Task: estimate the DFT (r2SCAN) result for CsHBr2 (R-3m).
Answer: net magnetization 0.0 Bohr magnetons per atom

Task: estimate the linear response in PBEsol result for Ru2AlSi (Fm-3m).
Answer: electron-phonon mass enhancement parameter λ 0.32